DFT results

1. EuAg2Zn3 (No. 191): DFT (r2SCAN) reflectance (λ = 450 nm) 57 %, reflectance (λ = 550 nm) 66 %, reflectance (λ = 633 nm) 69 %, reflectance (λ = 650 nm) 70 %
2. FeNi2Zn (No. 65): DFT (r2SCAN) reflectance (λ = 450 nm) 60 %, reflectance (λ = 550 nm) 56 %, reflectance (λ = 633 nm) 54 %, reflectance (λ = 650 nm) 54 %
3. LaSc2Al (No. 123): DFT (r2SCAN) reflectance (λ = 450 nm) 64 %, reflectance (λ = 550 nm) 61 %, reflectance (λ = 633 nm) 62 %, reflectance (λ = 650 nm) 63 %
4. La2Ni4PdAs3 (No. 115): DFT (r2SCAN) reflectance (λ = 450 nm) 44 %, reflectance (λ = 550 nm) 46 %, reflectance (λ = 633 nm) 49 %, reflectance (λ = 650 nm) 50 %
5. Sr2Ag5Zn5 (No. 47): DFT (r2SCAN) reflectance (λ = 450 nm) 66 %, reflectance (λ = 550 nm) 75 %, reflectance (λ = 633 nm) 77 %, reflectance (λ = 650 nm) 78 %
6. Sc3IrIn2Al3 (No. 189): DFT (r2SCAN) reflectance (λ = 450 nm) 43 %, reflectance (λ = 550 nm) 51 %, reflectance (λ = 633 nm) 52 %, reflectance (λ = 650 nm) 52 %
7. TiIr4Al3 (I4/mmm): DFT (r2SCAN) reflectance (λ = 450 nm) 48 %, reflectance (λ = 550 nm) 49 %, reflectance (λ = 633 nm) 50 %, reflectance (λ = 650 nm) 50 %
8. MgZr4Pd5 (No. 123): DFT (r2SCAN) reflectance (λ = 450 nm) 31 %, reflectance (λ = 550 nm) 51 %, reflectance (λ = 633 nm) 67 %, reflectance (λ = 650 nm) 69 %
9. V9Ir (No. 12): DFT (r2SCAN) reflectance (λ = 450 nm) 53 %, reflectance (λ = 550 nm) 57 %, reflectance (λ = 633 nm) 60 %, reflectance (λ = 650 nm) 60 %
10. HP-LaPdSn: DFT (r2SCAN) reflectance (λ = 450 nm) 48 %, reflectance (λ = 550 nm) 51 %, reflectance (λ = 633 nm) 55 %, reflectance (λ = 650 nm) 55 %
11. SrRh2Sb2 (No. 139): DFT (r2SCAN) reflectance (λ = 450 nm) 41 %, reflectance (λ = 550 nm) 45 %, reflectance (λ = 633 nm) 49 %, reflectance (λ = 650 nm) 49 %
12. MgAu5Ga (No. 123): DFT (r2SCAN) reflectance (λ = 450 nm) 65 %, reflectance (λ = 550 nm) 79 %, reflectance (λ = 633 nm) 82 %, reflectance (λ = 650 nm) 82 %
13. Tm3Os (No. 62): DFT (r2SCAN) reflectance (λ = 450 nm) 51 %, reflectance (λ = 550 nm) 51 %, reflectance (λ = 633 nm) 51 %, reflectance (λ = 650 nm) 51 %
14. TiVB4 (No. 71): DFT (r2SCAN) reflectance (λ = 450 nm) 51 %, reflectance (λ = 550 nm) 54 %, reflectance (λ = 633 nm) 56 %, reflectance (λ = 650 nm) 56 %
15. La5Sn2P2 (No. 64): r2SCAN+rVV10 reflectance (λ = 450 nm) 43 %, reflectance (λ = 550 nm) 39 %, reflectance (λ = 633 nm) 41 %, reflectance (λ = 650 nm) 42 %
16. VSn2 (Fddd): DFT (r2SCAN) reflectance (λ = 450 nm) 55 %, reflectance (λ = 550 nm) 55 %, reflectance (λ = 633 nm) 54 %, reflectance (λ = 650 nm) 54 %
17. VCr2Mn (No. 71): DFT (r2SCAN) reflectance (λ = 450 nm) 53 %, reflectance (λ = 550 nm) 54 %, reflectance (λ = 633 nm) 55 %, reflectance (λ = 650 nm) 55 %
18. Ba3SrMg8 (R3m): DFT (r2SCAN) reflectance (λ = 450 nm) 54 %, reflectance (λ = 550 nm) 63 %, reflectance (λ = 633 nm) 74 %, reflectance (λ = 650 nm) 75 %
19. CaYGa (No. 63): DFT (r2SCAN) reflectance (λ = 450 nm) 45 %, reflectance (λ = 550 nm) 50 %, reflectance (λ = 633 nm) 46 %, reflectance (λ = 650 nm) 46 %
20. RbMnTe2 (No. 119): r2SCAN+rVV10 reflectance (λ = 450 nm) 23 %, reflectance (λ = 550 nm) 14 %, reflectance (λ = 633 nm) 8 %, reflectance (λ = 650 nm) 7 %
21. La6Ru2Sn (No. 12): DFT (r2SCAN) reflectance (λ = 450 nm) 54 %, reflectance (λ = 550 nm) 54 %, reflectance (λ = 633 nm) 56 %, reflectance (λ = 650 nm) 56 %
22. CrIrAl2 (No. 225): DFT (r2SCAN) reflectance (λ = 450 nm) 38 %, reflectance (λ = 550 nm) 38 %, reflectance (λ = 633 nm) 40 %, reflectance (λ = 650 nm) 41 %
23. Sc6MnGa2 (No. 189): DFT (r2SCAN) reflectance (λ = 450 nm) 43 %, reflectance (λ = 550 nm) 42 %, reflectance (λ = 633 nm) 45 %, reflectance (λ = 650 nm) 47 %
24. Y2Ag3 (Fdd2): DFT (r2SCAN) reflectance (λ = 450 nm) 57 %, reflectance (λ = 550 nm) 67 %, reflectance (λ = 633 nm) 71 %, reflectance (λ = 650 nm) 71 %
25. Y8Sn3SbTe4 (No. 166): r2SCAN+rVV10 reflectance (λ = 450 nm) 35 %, reflectance (λ = 550 nm) 37 %, reflectance (λ = 633 nm) 39 %, reflectance (λ = 650 nm) 39 %
26. CaIr3Si2 (No. 191): DFT (r2SCAN) reflectance (λ = 450 nm) 60 %, reflectance (λ = 550 nm) 58 %, reflectance (λ = 633 nm) 60 %, reflectance (λ = 650 nm) 62 %
27. Cu2Se (No. 90): DFT (r2SCAN) reflectance (λ = 450 nm) 33 %, reflectance (λ = 550 nm) 30 %, reflectance (λ = 633 nm) 30 %, reflectance (λ = 650 nm) 31 %
28. ZrPd3Au4 (No. 71): DFT (r2SCAN) reflectance (λ = 450 nm) 61 %, reflectance (λ = 550 nm) 65 %, reflectance (λ = 633 nm) 59 %, reflectance (λ = 650 nm) 58 %
29. PrNiGe3 (No. 65): DFT (r2SCAN) reflectance (λ = 450 nm) 48 %, reflectance (λ = 550 nm) 52 %, reflectance (λ = 633 nm) 54 %, reflectance (λ = 650 nm) 55 %
30. Ca3HfPt4 (No. 123): DFT (r2SCAN) reflectance (λ = 450 nm) 49 %, reflectance (λ = 550 nm) 66 %, reflectance (λ = 633 nm) 71 %, reflectance (λ = 650 nm) 71 %
31. Ca2PdAl3 (P63/mmc): DFT (r2SCAN) reflectance (λ = 450 nm) 58 %, reflectance (λ = 550 nm) 55 %, reflectance (λ = 633 nm) 57 %, reflectance (λ = 650 nm) 57 %
32. Sc3Au4Ga4 (Immm): DFT (r2SCAN) reflectance (λ = 450 nm) 49 %, reflectance (λ = 550 nm) 47 %, reflectance (λ = 633 nm) 49 %, reflectance (λ = 650 nm) 50 %